{"formula": "orthorhombic YNbPt₂Sn₂ intermetallic", "sg": "Pmn2₁, orthorhombic", "xc": "HSE06 hybrid DFT", "electronic permittivity": 16.8, "refractive index": 4.10, "birefringence": 0.027, "reflectance below the gap": 0.369, "electronic polarisability [Å³ per formula unit]": 26.4}
{"formula": "TiS", "sg": "P-6m2", "case": "electrons", "xc": "HSE06 + spin-orbit coupling", "Seebeck coefficient at 300 K (doping 1e+18 per cm³) [μV/K]": 6, "Seebeck coefficient at 300 K (doping 1e+19 per cm³) [μV/K]": 6, "Seebeck coefficient at 300 K (doping 1e+20 per cm³) [μV/K]": 3, "Seebeck coefficient at 300 K (doping 1e+21 per cm³) [μV/K]": -7}
{"formula": "trigonal ordered Mg₀.₅Cd₀.₅Se", "sg": "P3m1, trigonal", "xc": "r²SCAN and r²SCAN+rVV10", "largest Pockels coefficient [pm/V]": 2.21, "largest n3r [pm/V]": 25.8, "largest n3r over the permittivity along the field [pm/V]": 3.28}
{"formula": "monoclinic BaNb(PO₄)₂", "sg": "C2/m, monoclinic", "xc": "r²SCAN and HSE06", "electronic permittivity": 2.95, "ionic permittivity": 8.23, "refractive index": 1.72, "birefringence": 0.049, "reflectance below the gap": 0.070, "electronic polarisability [Å³ per formula unit]": 16.5}